Q: What does BEEF-vdW give for Cd4Cl3FAt4 (I-42m)?
A: The orientationally averaged effective hole mass (harmonic average) is 1.606 m0.

Task: estimate the LDA result for Mg2Hg3Zn3S8 (P3m1).
Answer: orientationally averaged effective hole mass (harmonic average) 0.284 m0

Q: What does GLLB-SC give for MgHgS2 (Pmc21)?
A: The orientationally averaged effective hole mass (harmonic average) is 0.675 m0.

Q: What does PBEsol give for PoAl2S4 (I4/m)?
A: The orientationally averaged effective hole mass (harmonic average) is 0.770 m0, the Voigt–Reuss–Hill shear modulus is 21.62 GPa, the E_VRH is 48.68 GPa, the single-crystal elastic constant C11 is 50.36 GPa, the single-crystal elastic constant C12 is -11.39 GPa and the single-crystal elastic constant C13 is 11.07 GPa.

Q: What does HSE06 give for Pb2ScNbO6 (P4/mmm) (remark: doubtful)?
A: The orientationally averaged effective hole mass (harmonic average) is 0.465 m0.

Task: estimate the AM05 result for NaIn2BiI6 (R3).
Answer: orientationally averaged effective hole mass (harmonic average) 2.249 m0, Voigt–Reuss–Hill shear modulus 2.36 GPa, E_VRH 6.70 GPa, single-crystal elastic constant C11 21.23 GPa and single-crystal elastic constant C12 17.29 GPa

Q: What does PBEsol give for Li2TeO3 (lithium tellurite) (P321) (remark: doubtful)?
A: The orientationally averaged effective hole mass (harmonic average) is 2.268 m0.

Q: What does mTASK give for K2Li2SSe (P4mm) (remark: doubtful)?
A: The orientationally averaged effective hole mass (harmonic average) is 1.428 m0.

Q: What does PBEsol give for BeCdZn2Se4 (Cm)?
A: The orientationally averaged effective hole mass (harmonic average) is 0.279 m0, the Voigt–Reuss–Hill shear modulus is 27.25 GPa, the E_VRH is 71.46 GPa, the VRH Poisson's ratio is 0.311 and the polycrystalline longitudinal sound velocity is 4.327 km s⁻¹.

Task: estimate the r²SCAN+rVV10 result for Ba2SnI6 (C2/m) (remark: doubtful).
Answer: orientationally averaged effective hole mass (harmonic average) 1.390 m0

Task: estimate the LDA result for Sc4NiPt3Sb4 (P-43m).
Answer: orientationally averaged effective hole mass (harmonic average) 0.283 m0

Q: What does r2SCAN give for CdPbSSe (R3m)?
A: The orientationally averaged effective hole mass (harmonic average) is 0.768 m0.

Task: estimate the r²SCAN-L result for BeMgCd2Te3Se (Cm).
Answer: orientationally averaged effective hole mass (harmonic average) 0.375 m0 and mixing enthalpy with respect to P-42m BeMgCd2Te4 and P-42m BeMgCd2Se4 12.96 meV per atom

Q: What does PBEsol give for Sr2ZnCdO2S2 (Cm)?
A: The orientationally averaged effective hole mass (harmonic average) is 0.501 m0, the Voigt–Reuss–Hill shear modulus is 27.93 GPa, the E_VRH is 73.17 GPa, the VRH Poisson's ratio is 0.310 and the polycrystalline longitudinal sound velocity is 4.698 km s⁻¹.

Q: What does r²SCAN+SOC give for ScMoN3 (Pmc21)?
A: The orientationally averaged effective hole mass (harmonic average) is 1.125 m0.

Q: What does PBEsol+D3(BJ) give for I4BrCl (P1) (remark: doubtful)?
A: The orientationally averaged effective hole mass (harmonic average) is 1.900 m0.

Task: estimate the PBEsol result for MgCdHgS3 (P3m1).
Answer: orientationally averaged effective hole mass (harmonic average) 0.255 m0, Voigt–Reuss–Hill shear modulus 16.92 GPa, E_VRH 46.37 GPa, single-crystal elastic constant C11 89.32 GPa and single-crystal elastic constant C12 49.28 GPa

Task: estimate the vdW-DF-C09 result for BaInSiH (P3m1).
Answer: orientationally averaged effective hole mass (harmonic average) 1.193 m0

Task: estimate the PBEsol result for Pb2HgS2Se (P-3m1).
Answer: orientationally averaged effective hole mass (harmonic average) 0.478 m0

Q: What does r2SCAN give for K2HgSiSSe3 (Cm) (remark: doubtful)?
A: The orientationally averaged effective hole mass (harmonic average) is 1.070 m0.

Q: What does SOGGA give for Ga5PAs2Sb2 (Imm2) (remark: doubtful: the gap is so narrow that the bands may be inverted)?
A: The orientationally averaged effective hole mass (harmonic average) is 0.061 m0.

Task: estimate the r²SCAN+rVV10 result for KCoTe2 (R3m) (remark: doubtful).
Answer: orientationally averaged effective hole mass (harmonic average) 0.553 m0

Q: What does r²SCAN+D3(BJ)-ATM give for CsGaGeSeS3 (P1) (remark: doubtful)?
A: The orientationally averaged effective hole mass (harmonic average) is 1.409 m0.

Task: estimate the PBEsol result for ordered Mg0.875Hg0.125O (Pmmm) (remark: doubtful).
Answer: orientationally averaged effective hole mass (harmonic average) 0.911 m0